Calculated properties

With r2SCAN, we obtain for YSc$_2$ (C2/m, No. 12) (remark: metallic, and in good metals electrons carry most of the heat) a ratio of bulk to shear moduli (K/G) of 1.64, a longitudinal sound velocity v$_L$ of 4.98 km/s, a transverse sound velocity of 2.89 km/s, a mean sound velocity v$_m$ of 3.21 km/s, a θ$_D$ of 315 K and a minimum lattice thermal conductivity κ$_{min}$ of 0.65 W m⁻¹ K⁻¹.
With r2SCAN, we obtain for MgNiPdAl (F-43m) (remark: metallic, and in good metals electrons carry most of the heat) a ratio of bulk to shear moduli (K/G) of 2.83, a longitudinal sound velocity v$_L$ of 5.52 km/s, a transverse sound velocity of 2.71 km/s, a mean sound velocity v$_m$ of 3.04 km/s, a θ$_D$ of 378 K and a minimum lattice thermal conductivity κ$_{min}$ of 1.1 W m⁻¹ K⁻¹.
With r2SCAN, we obtain for Ta$_4$Nb$_5$Ru (P4/mmm, No. 123) (remark: metallic, and in good metals electrons carry most of the heat) a ratio of bulk to shear moduli (K/G) of 3.60, a longitudinal sound velocity v$_L$ of 4.75 km/s, a transverse sound velocity of 2.14 km/s, a mean sound velocity v$_m$ of 2.41 km/s, a θ$_D$ of 276 K and a minimum lattice thermal conductivity κ$_{min}$ of 0.74 W m⁻¹ K⁻¹.
Calculations on LiZnAsO4·H2O (Pna21) with r2SCAN yield a ratio of bulk to shear moduli (K/G) of 1.71, a longitudinal sound velocity v$_L$ of 4.40 km/s, a transverse sound velocity of 2.52 km/s, a mean sound velocity v$_m$ of 2.80 km/s, a θ$_D$ of 369 K and a minimum lattice thermal conductivity κ$_{min}$ of 1.0 W m⁻¹ K⁻¹.
Calculations on Ni$_2$ZnSi (P4/mmm, No. 123) with r2SCAN (remark: metallic, and in good metals electrons carry most of the heat) yield a ratio of bulk to shear moduli (K/G) of 2.58, a longitudinal sound velocity v$_L$ of 5.93 km/s, a transverse sound velocity of 3.00 km/s, a mean sound velocity v$_m$ of 3.36 km/s, a θ$_D$ of 446 K and a minimum lattice thermal conductivity κ$_{min}$ of 1.3 W m⁻¹ K⁻¹.
With r2SCAN, we obtain for CaAg$_2$F$_8$ (P4/mcc, No. 124) a ratio of bulk to shear moduli (K/G) of 1.43, a longitudinal sound velocity v$_L$ of 3.56 km/s, a transverse sound velocity of 2.14 km/s, a mean sound velocity v$_m$ of 2.37 km/s, a θ$_D$ of 286 K and a minimum lattice thermal conductivity κ$_{min}$ of 0.72 W m⁻¹ K⁻¹.
Calculations on Sc$_2$Au$_3$Al (P$\bar{3}$m1, No. 164) with r2SCAN (remark: metallic, and in good metals electrons carry most of the heat) yield a ratio of bulk to shear moduli (K/G) of 4.45, a longitudinal sound velocity v$_L$ of 3.81 km/s, a transverse sound velocity of 1.58 km/s, a mean sound velocity v$_m$ of 1.79 km/s, a θ$_D$ of 203 K and a minimum lattice thermal conductivity κ$_{min}$ of 0.56 W m⁻¹ K⁻¹.
Calculations on ZnBeTe$_2$ (Pmc2$_1$, No. 26) with r2SCAN+rVV10 yield a ratio of bulk to shear moduli (K/G) of 1.74, a longitudinal sound velocity v$_L$ of 4.26 km/s, a transverse sound velocity of 2.43 km/s, a mean sound velocity v$_m$ of 2.70 km/s, a θ$_D$ of 274 K and a minimum lattice thermal conductivity κ$_{min}$ of 0.59 W m⁻¹ K⁻¹.
With r2SCAN, we obtain for Cu$_2$Ru$_3$O$_8$ (C2/m, No. 12) a ratio of bulk to shear moduli (K/G) of 2.51, a longitudinal sound velocity v$_L$ of 5.99 km/s, a transverse sound velocity of 3.06 km/s, a mean sound velocity v$_m$ of 3.42 km/s, a θ$_D$ of 461 K and a minimum lattice thermal conductivity κ$_{min}$ of 1.4 W m⁻¹ K⁻¹.
Calculations on AgSn$_3$Te$_4$ (I4/mmm, No. 139) with r2SCAN+rVV10 (remark: metallic, and in good metals electrons carry most of the heat) yield a ratio of bulk to shear moduli (K/G) of 2.29, a longitudinal sound velocity v$_L$ of 3.45 km/s, a transverse sound velocity of 1.82 km/s, a mean sound velocity v$_m$ of 2.03 km/s, a θ$_D$ of 196 K and a minimum lattice thermal conductivity κ$_{min}$ of 0.41 W m⁻¹ K⁻¹.
With r2SCAN, we obtain for Y$_3$Ru (Cmcm, No. 63) (remark: metallic, and in good metals electrons carry most of the heat) a ratio of bulk to shear moduli (K/G) of 2.22, a longitudinal sound velocity v$_L$ of 3.90 km/s, a transverse sound velocity of 2.07 km/s, a mean sound velocity v$_m$ of 2.31 km/s, a θ$_D$ of 230 K and a minimum lattice thermal conductivity κ$_{min}$ of 0.50 W m⁻¹ K⁻¹.
With r2SCAN, we obtain for Zn$_2$V$_2$O$_7$ (P$\bar{1}$, No. 2) a ratio of bulk to shear moduli (K/G) of 2.97, a longitudinal sound velocity v$_L$ of 6.11 km/s, a transverse sound velocity of 2.95 km/s, a mean sound velocity v$_m$ of 3.31 km/s, a θ$_D$ of 427 K and a minimum lattice thermal conductivity κ$_{min}$ of 1.3 W m⁻¹ K⁻¹.
With r2SCAN+U, we obtain for Cs$_2$Cr(NO$_3$)$_5$ (P3$_2$21, No. 154) a ratio of bulk to shear moduli (K/G) of 2.46, a longitudinal sound velocity v$_L$ of 2.65 km/s, a transverse sound velocity of 1.36 km/s, a mean sound velocity v$_m$ of 1.52 km/s, a θ$_D$ of 181 K and a minimum lattice thermal conductivity κ$_{min}$ of 0.48 W m⁻¹ K⁻¹.
With r2SCAN, we obtain for Hf2Ni4ZnGa (P-3m1) (remark: metallic, and in good metals electrons carry most of the heat) a ratio of bulk to shear moduli (K/G) of 2.68, a longitudinal sound velocity v$_L$ of 4.88 km/s, a transverse sound velocity of 2.43 km/s, a mean sound velocity v$_m$ of 2.73 km/s, a θ$_D$ of 337 K and a minimum lattice thermal conductivity κ$_{min}$ of 0.93 W m⁻¹ K⁻¹.
Calculations on Mg$_4$Zn$_2$Ga$_5$ (P2/m, No. 10) with r2SCAN (remark: metallic, and in good metals electrons carry most of the heat) yield a ratio of bulk to shear moduli (K/G) of 2.60, a longitudinal sound velocity v$_L$ of 4.29 km/s, a transverse sound velocity of 2.16 km/s, a mean sound velocity v$_m$ of 2.43 km/s, a θ$_D$ of 277 K and a minimum lattice thermal conductivity κ$_{min}$ of 0.70 W m⁻¹ K⁻¹.
With r2SCAN+U, we obtain for Pr$_4$V$_5$Si$_4$O$_{22}$ (P$\bar{1}$, No. 2) a ratio of bulk to shear moduli (K/G) of 2.05, a longitudinal sound velocity v$_L$ of 7.28 km/s, a transverse sound velocity of 3.96 km/s, a mean sound velocity v$_m$ of 4.42 km/s, a θ$_D$ of 578 K and a minimum lattice thermal conductivity κ$_{min}$ of 1.6 W m⁻¹ K⁻¹.
With r2SCAN, we obtain for La$_2$AgGaS$_5$ (Cmc2$_1$, No. 36) a ratio of bulk to shear moduli (K/G) of 2.23, a longitudinal sound velocity v$_L$ of 4.55 km/s, a transverse sound velocity of 2.41 km/s, a mean sound velocity v$_m$ of 2.69 km/s, a θ$_D$ of 285 K and a minimum lattice thermal conductivity κ$_{min}$ of 0.66 W m⁻¹ K⁻¹.
With r2SCAN, we obtain for Fe$_5$RuAl$_6$ (P2/m, No. 10) (remark: metallic, and in good metals electrons carry most of the heat) a ratio of bulk to shear moduli (K/G) of 1.47, a longitudinal sound velocity v$_L$ of 6.77 km/s, a transverse sound velocity of 4.05 km/s, a mean sound velocity v$_m$ of 4.48 km/s, a θ$_D$ of 575 K and a minimum lattice thermal conductivity κ$_{min}$ of 1.5 W m⁻¹ K⁻¹.
With r2SCAN, we obtain for K$_2$Dy$_4$Cu$_4$S$_9$ (C2/m, No. 12) a ratio of bulk to shear moduli (K/G) of 1.69, a longitudinal sound velocity v$_L$ of 4.57 km/s, a transverse sound velocity of 2.63 km/s, a mean sound velocity v$_m$ of 2.92 km/s, a θ$_D$ of 314 K and a minimum lattice thermal conductivity κ$_{min}$ of 0.72 W m⁻¹ K⁻¹.
With r2SCAN, we obtain for BaPtZn$_2$ (Cmcm, No. 63) (remark: metallic, and in good metals electrons carry most of the heat) a ratio of bulk to shear moduli (K/G) of 2.44, a longitudinal sound velocity v$_L$ of 3.19 km/s, a transverse sound velocity of 1.64 km/s, a mean sound velocity v$_m$ of 1.84 km/s, a θ$_D$ of 192 K and a minimum lattice thermal conductivity κ$_{min}$ of 0.44 W m⁻¹ K⁻¹.
Calculations on NdCuSe$_2$ (P2$_1$/c, No. 14) with r2SCAN yield a ratio of bulk to shear moduli (K/G) of 1.96, a longitudinal sound velocity v$_L$ of 4.11 km/s, a transverse sound velocity of 2.26 km/s, a mean sound velocity v$_m$ of 2.52 km/s, a θ$_D$ of 266 K and a minimum lattice thermal conductivity κ$_{min}$ of 0.60 W m⁻¹ K⁻¹.
With r2SCAN, we obtain for HfFe$_4$Ni$_{15}$ (P4/mmm, No. 123) (remark: metallic, and in good metals electrons carry most of the heat) a ratio of bulk to shear moduli (K/G) of 2.02, a longitudinal sound velocity v$_L$ of 6.03 km/s, a transverse sound velocity of 3.29 km/s, a mean sound velocity v$_m$ of 3.67 km/s, a θ$_D$ of 488 K and a minimum lattice thermal conductivity κ$_{min}$ of 1.4 W m⁻¹ K⁻¹.
With r2SCAN, we obtain for Er$_5$Ni$_3$Al$_3$Ge$_4$ (Pmmn, No. 59) (remark: metallic, and in good metals electrons carry most of the heat) a ratio of bulk to shear moduli (K/G) of 1.48, a longitudinal sound velocity v$_L$ of 4.94 km/s, a transverse sound velocity of 2.95 km/s, a mean sound velocity v$_m$ of 3.26 km/s, a θ$_D$ of 371 K and a minimum lattice thermal conductivity κ$_{min}$ of 0.88 W m⁻¹ K⁻¹.
Calculations on two-layer pseudowollastonite (CaSiO$_3$) with r2SCAN yield a ratio of bulk to shear moduli (K/G) of 1.74, a longitudinal sound velocity v$_L$ of 7.34 km/s, a transverse sound velocity of 4.19 km/s, a mean sound velocity v$_m$ of 4.66 km/s, a θ$_D$ of 587 K and a minimum lattice thermal conductivity κ$_{min}$ of 1.6 W m⁻¹ K⁻¹. In the lab, CaSiO3 (wollastonite, P-1) shows a longitudinal speed of sound of 7.48 km/s, a transverse speed of sound of 4.26 km/s and a Debye temperature of 594 K (from elastic constants).
Calculations on Sc$_4$PdAg$_2$Al (R$\bar{3}$m, No. 166) with r2SCAN (remark: metallic, and in good metals electrons carry most of the heat) yield a ratio of bulk to shear moduli (K/G) of 2.60, a longitudinal sound velocity v$_L$ of 5.00 km/s, a transverse sound velocity of 2.52 km/s, a mean sound velocity v$_m$ of 2.83 km/s, a θ$_D$ of 314 K and a minimum lattice thermal conductivity κ$_{min}$ of 0.78 W m⁻¹ K⁻¹.
With r2SCAN+rVV10, we obtain for MgPTe3 (R-3) a ratio of bulk to shear moduli (K/G) of 1.49, a longitudinal sound velocity v$_L$ of 3.09 km/s, a transverse sound velocity of 1.84 km/s, a mean sound velocity v$_m$ of 2.04 km/s, a θ$_D$ of 195 K and a minimum lattice thermal conductivity κ$_{min}$ of 0.39 W m⁻¹ K⁻¹.
With r2SCAN+rVV10, we obtain for MgCdSe$_2$ (Pmc2$_1$, No. 26) a ratio of bulk to shear moduli (K/G) of 3.41, a longitudinal sound velocity v$_L$ of 4.01 km/s, a transverse sound velocity of 1.84 km/s, a mean sound velocity v$_m$ of 2.07 km/s, a θ$_D$ of 205 K and a minimum lattice thermal conductivity κ$_{min}$ of 0.47 W m⁻¹ K⁻¹.
Calculations on C$_3$H$_{10}$CuO$_8$ (P$\bar{1}$, No. 2) with r2SCAN+rVV10 yield a ratio of bulk to shear moduli (K/G) of 2.33, a longitudinal sound velocity v$_L$ of 4.57 km/s, a transverse sound velocity of 2.39 km/s, a mean sound velocity v$_m$ of 2.67 km/s, a θ$_D$ of 394 K and a minimum lattice thermal conductivity κ$_{min}$ of 1.3 W m⁻¹ K⁻¹.
Calculations on Rb$_5$BrCl$_4$ (C2/m, No. 12) with r2SCAN+rVV10 yield a ratio of bulk to shear moduli (K/G) of 2.12, a longitudinal sound velocity v$_L$ of 3.12 km/s, a transverse sound velocity of 1.68 km/s, a mean sound velocity v$_m$ of 1.87 km/s, a θ$_D$ of 169 K and a minimum lattice thermal conductivity κ$_{min}$ of 0.33 W m⁻¹ K⁻¹.
Calculations on MnCu4 (I4/m) with r2SCAN (remark: metallic, and in good metals electrons carry most of the heat) yield a ratio of bulk to shear moduli (K/G) of 2.46, a longitudinal sound velocity v$_L$ of 5.09 km/s, a transverse sound velocity of 2.61 km/s, a mean sound velocity v$_m$ of 2.93 km/s, a θ$_D$ of 380 K and a minimum lattice thermal conductivity κ$_{min}$ of 1.1 W m⁻¹ K⁻¹.
Calculations on Li$_2$CrO$_4$·2H$_2$O (P2$_1$2$_1$2$_1$, No. 19) with r2SCAN yield a ratio of bulk to shear moduli (K/G) of 2.12, a longitudinal sound velocity v$_L$ of 5.33 km/s, a transverse sound velocity of 2.87 km/s, a mean sound velocity v$_m$ of 3.21 km/s, a θ$_D$ of 449 K and a minimum lattice thermal conductivity κ$_{min}$ of 1.4 W m⁻¹ K⁻¹.
With r2SCAN, we obtain for CaTaB$_4$ (P6/mmm, No. 191) (remark: metallic, and in good metals electrons carry most of the heat) a ratio of bulk to shear moduli (K/G) of 1.01, a longitudinal sound velocity v$_L$ of 8.09 km/s, a transverse sound velocity of 5.28 km/s, a mean sound velocity v$_m$ of 5.79 km/s, a θ$_D$ of 791 K and a minimum lattice thermal conductivity κ$_{min}$ of 2.2 W m⁻¹ K⁻¹.